Computed values

a single Ir adatom at a close-packed step of Al(100) was studied in PBEsol (remark: the same calculation in r2SCAN+rVV10 missed its lab check on metal adatoms; the adatom is metastable, as it's lower once it enters or rearranges the surface), where its ΔE_ads at the bottom of the step, from the free atom (negative for exothermic adsorption) equals -9.152 eV.